bare (100) face of TiN, (cyclopentadienyl)tris(dimethylamido)hafnium adsorbed, 1.16 nm² of surface per supercell / r2SCAN+rVV10 (remark: crowded by its periodic images) / minimum Hf(molecule)–N(surface) distance: 2.29 Å / minimum N(molecule)–Ti(surface) distance: 2.27 Å / maximum Hf-N bond elongation upon adsorption: 13 % / Q_Bader(adsorbate): -0.29 e
reaction C₂Cl₄(g) → 2 CCl₂(g), parent molecule: tetrachloroethylene / CCSD(T)//ωB97X-D3(BJ) (remark: not checked against measurements) / bond dissociation energy D_0: 4.85 eV
Si(001)–Si₄O₅N₂ interface, O atom (bonded to 2 Si at 1.63 to 1.65 Å with an angle of 120°; 5.2 Å from the defect's centre; 1.9 Å into the Si from the interface) at interstitial H (charge 0; spin moment 1 μB; 0.4 Å into the Si from the interface) in a stack / HSE06 (remark: one small model of the interface) / ground-state IAO charge of O: -0.92 e
amorphous HfO2 with 6.7 OH per nm², recoil ejection of OH from the surface, kick along the outward normal to the group OH as a whole, which has 1 O-Hf bond to the surface and whose O lies 0.54 Å below the highest atom, 1.19 nm² cell at 0 K, one trajectory after a recoil of 6.675 eV / r2SCAN molecular dynamics (remark: a learned potential made the glass) / normal component of the OH kinetic energy after 6.35 fs: 5.66 eV / normal component of the OH kinetic energy after 13.46 fs: 4.22 eV / normal component of the OH kinetic energy after 20.19 fs: 3.26 eV / normal component of the OH kinetic energy after 29.11 fs: 2.42 eV / normal component of the OH kinetic energy after 39.61 fs: 1.81 eV / normal component of the OH kinetic energy after 51.61 fs: 1.42 eV
gaseous CoCl2(PH3), name: dichloro(phosphine)cobalt / r2SCAN-D4//ωB97X-D3(BJ) (remark: not checked against measurements; a ground state's spin is unsure) / adiabatic IE: 8.58 eV
amorphous SiO₂ film surface with an areal OH density of 4.1/nm², (cyclopentadienyl)tris(dimethylamido)hafnium adsorbed on a full inhibitor layer of 1,3-dimethylimidazol-2-ylidene (bound by IMe + H* → C5H9N2*; 0.7 per nm²), A = 1.45 nm², P = 10 Pa / transition-state theory on optB88-vdW//r2SCAN+rVV10 (remark: not checked against measurements; one patch of a glass that a learned potential made; the slab has a lower form; with estimated vibrations) / log10 of the equilibrium fractional coverage by the intact molecule at 250 °C, ignoring reactions: -8.4
cubic W (space group Im3̄m), Rh on W's site at the coherent twin boundary on (112) / RPBE on r2SCAN geometries (remark: not checked against measurements) / segregation energy at the site closest to the fault plane (negative = bound): -0.538 eV / segregation energy at the lowest-energy site near the fault (negative = bound): -0.700 eV
MnI(CO)₄⁻ formation from gaseous MnI(CO)₅ by electron-induced dipolar dissociation with loss of CO⁺ / r2SCAN-D4//ωB97X-D3(BJ) (remark: not checked against measurements) / Eth (thermochemical, 0 K): 12.52 eV
amorphous Zr2Al2O7, one H2O molecule, at one cell's lowest site, centred 1.93 Å from the nearest atom of the undisturbed glass, closest contact H to O 1.76 Å, at rest / r2SCAN+rVV10 (remark: a learned potential made the glass; for the intact gas, which may also react with the glass) / 7th highest harmonic eigenfrequency of the guest with the glass immobilised: 400 cm^-1 / 8th highest harmonic eigenfrequency of the guest with the glass immobilised: 370 cm^-1 / 9th highest harmonic eigenfrequency of the guest with the glass immobilised: 280 cm^-1
gas-phase dissociative electron attachment e⁻ + c-C4F6 → C4F5 (SMILES F[C]1C(F)=C(F)C1(F)F) + F⁻, parent molecule: hexafluorocyclobutene / B2GP-PLYP-D3(BJ)//ωB97X-D3(BJ) (remark: not checked against measurements) / Eth (thermochemical, 0 K): 1.56 eV
a Ge dangling bond (backed by two Ge and one Si) near the interface of SiO2 on relaxed Si0.25Ge0.75(001), 0.5 Å into the Si0.25Ge0.75 from interface 2, total charge +1, reaction: Ge-H + H on an anion → bare Ge + H2 / HSE06 (remark: one path at one site in one model; this method missed its lab check) / energy of the reaction's starting state measured from an isolated uncharged dangling bond, H₂ in vacuum and a hole at the Si₀.₂₅Ge₀.₇₅ valence-band top: 0.22 eV / transition state energy (ETS) with respect to the isolated neutral DB, gaseous H₂ and a hole at the Si₀.₂₅Ge₀.₇₅ valence band edge: 0.87 eV / final-state energy relative to the isolated neutral dangling bond, gas-phase H₂ and a hole at the Si₀.₂₅Ge₀.₇₅ VBM: 0.49 eV
Ru (0001), bare, reaction [C4H9S]* + RuCp2 → C5H5* + [C4H9S]Ru(C5H5) (RuCp2 = bis(cyclopentadienyl)ruthenium) at a full inhibitor layer of butanethiol (bound by BuSH → C4H9S* + ½ H2; 5.7 per nm²), 1.57 nm² of surface per supercell / optB88-vdW//r2SCAN+rVV10 (remark: not checked against measurements) / ΔE_rxn (separated reactants → separated products): 2.99 eV
a-InGaZnO (In:Ga:Zn = 1:1:4), Zn atom (bonded to 4 O at 1.89 to 2.42 Å), undefected host, quenched structure no. 4 / r2SCAN (remark: such values missed their lab check; a learned potential made the glass) / nuclear quadrupole coupling constant C_Q of ⁶⁷Zn: 41.7 MHz / EFG asymmetry parameter η: 0.34
a-InGaZnO (In:Ga:Zn = 2:2:1), O atom (bonded to 1 In, 1 Ga and 2 Zn; 3.39 Å from the defect) at interstitial H (charge +1; as a hydroxyl; nearest metals Ga at 2.3 Å, Ga at 2.4 Å, Ga at 2.6 Å, Zn at 2.7 Å and In at 2.7 Å) / r2SCAN (remark: not checked against measurements; a learned potential made the glass; without the cell's charged background, about 0.2 eV higher per unit of positive charge; with the core hole its sign may differ) / initial-state ΔBE(O 1s) vs. the O mean in the defect-free film: 0.29 eV / initial-state O 1s core-level binding energy shift relative to the same atom in the defect-free structure: -0.03 eV
bixbyite In₂O₃, hydrogen interstitial defect complexed with aluminum at the indium position, charge +1, C1 symmetry, local vibrational mode: the highest of 4, mainly a stretch of O-H / r2SCAN (remark: rough, as the stretch pulls hard on its neighbours) / harmonic vibrational wavenumber: 3423 cm^-1 / harmonic vibrational frequency of the deuterated defect (H → D): 2491 cm^-1 / ¹⁸O-labelled mode wavenumber in the harmonic approximation (label replacing one ¹⁶O at 0.98 Å from the H of the defect): 3412 cm^-1
zincblende GaSb, molybdenum at the gallium position / DD-RSH-CAM (remark: an unsure finite-size correction; spin-orbit coupling matters here, and is left out; less sure for a partly filled d or f shell) / transition level ε(+1/0) measured from the VBM: 0.23 eV / transition level ε(+1/0) measured down from the CBM: 0.78 eV / transition level ε(0/-1) measured from the VBM: 0.68 eV / transition level ε(0/-1) measured down from the CBM: 0.34 eV
AlSb (space group F-43m), interstitial C / DD-RSH-CAM (remark: a lower state may be missing; a charge may not be stable; unreliable, as a larger cell changes the relaxation energy greatly; this method missed its lab check on levels) / ⟨ħω⟩ (h⁺ capture, initial q = -1): 25 meV
amorphous Ta₂O₅ film surface with an areal OH density of 4.7/nm², reaction [C4H9S]* + Ru(tmm)(CO)3 → [C4H9S]Ru(tmm)(CO)2* + CO (Ru(tmm)(CO)3 = tricarbonyl(trimethylenemethane)ruthenium) at a full inhibitor layer of butanethiol (bound by BuSH + OH* → C4H9S* + H2O; 3.1 per nm²), A = 1.27 nm², P = 10 Pa / transition-state theory on rev-vdW-DF2//r2SCAN+rVV10 (remark: not checked against measurements; an unconfirmed saddle; one patch of a glass that a learned potential made; the slab has a lower form; with estimated vibrations) / base-10 logarithm of the per-site net rate in s⁻¹ at 150 °C, assuming no competing reactions: -18.5 / base-10 logarithm of the per-site net rate in s⁻¹ at 250 °C, assuming no competing reactions: -15.2 / base-10 logarithm of the per-site net rate in s⁻¹ at 350 °C, assuming no competing reactions: -12.9
a-InGaZnO (In:Ga:Zn = 2:1:1), O atom (of a hydroxyl; neighbours Zn at 2.01 Å (which has 4 O), In at 2.29 Å (6 O), In at 2.40 Å (5 O); H at 0.993 Å; 0.99 Å from the defect) at interstitial H (charge +1; as a hydroxyl; nearest metals Zn at 2.3 Å, Zn at 2.3 Å, In at 2.6 Å, Ga at 2.8 Å and In at 3.0 Å), broadening = 1 eV, energy calibrated to expt. ZnO peak / r2SCAN with a full core hole (remark: such values missed their lab check; a learned potential made the glass) / leading-edge position of the O K-edge XAS at σ_abs = 0.25 Mb: 533.37 eV / center of mass of the O K-edge XAS spectrum between 528 and 548 eV: 538.96 eV / energy of the 1st of 2 peaks in the oxygen K-edge X-ray absorption spectrum: 535.3 eV / O K-edge photoabsorption peak location (no. 2 of 2): 539.3 eV
β-Si3N4 (space group P63/m), vacancy of N, on the N site with 3 Si neighbours at a mean 1.74 Å, net spin 1 μB at charge -2 and 0 μB at charge -3 / HISS (remark: a lower electronic state was found; such values missed their lab check) / PL FWHM (0 K, hole capture, initial charge -3): 0.66 eV
amorphous InGaZnO₄, O atom (of a hydroxyl; neighbours Ga at 1.86 Å (which has 5 O), In at 2.14 Å (5 O); H at 0.982 Å; 0.98 Å from the defect) at interstitial H (charge -1; as a hydroxyl; nearest metals Ga at 2.3 Å, In at 2.8 Å, In at 2.9 Å, In at 3.2 Å and In at 3.3 Å) / r2SCAN ΔSCF (remark: a learned potential made the glass; it may ionize in a larger cell; metals trap two of the electrons, and in HSE06 such forms are almost never as stable as charge +1; without the cell's charged background, about 0.2 eV higher per unit of positive charge) / XPS chemical shift ΔEb of the O 1s level relative to its mean in the defect-free film: 1.33 eV
amorphous In-Ga-Zn oxide (In:Ga:Zn = 3:2:1) / r2SCAN (remark: a learned potential made the glass) / fraction of Ga atoms with coordination number 4: 64 % / fraction of Ga atoms with coordination number 5: 34 % / fraction of Ga atoms with coordination number 6: 3 %
bare Si(001)-2×1 surface, reaction GeH3CH3(g) → GeH2CH3* + H* (dissociative adsorption) at neighbouring atoms of two dimers in one row (bare Si and bare Si), slab model with a 2.36 nm² lateral cell / rev-vdW-DF2//r2SCAN+rVV10 (remark: not checked against measurements) / adsorption energy prior to reaction, negative for binding: -0.59 eV / energy of the product at the best site found, relative to the separated reactants: -1.91 eV
gas-phase reaction Ge(OtBu)4 + NH3 → Ge(NH2)(OtBu)3 + tBuOH / ωB97M-V//PBE0-D3(BJ) (remark: not checked against measurements) / enthalpy of reaction at 298 K: 36.2 kJ/mol / Gibbs free energy change of the reaction at 298 K and 1 bar: 20 kJ/mol / Gibbs free energy change of the reaction at 500 K and 1 bar: 6 kJ/mol / Gibbs free energy change of the reaction at 700 K and 1 bar: -9 kJ/mol